Simulation summary

Task: estimate the G0W0@r²SCAN result for Li$_3$Zr$_2$TiRh$_3$Sn$_2$Ge (Imm2) (start: r²SCAN).
Answer: lowest direct E$_g$^QP (G0W0 from r2SCAN) 1.70 eV and minimum direct gap minus fundamental gap from G0W0 on top of r2SCAN 0.15 eV

In experiments on AlN (P63mc), the shear modulus is 131 GPa (ceramic, average over several tests, plate impact tests) and the Young's modulus is 350 GPa (hexagonal, ceramic, approximate).
Task: estimate the r2SCAN result for AlN.
Answer: modulus of rigidity (G) 133 GPa and Young's modulus (Y) 329 GPa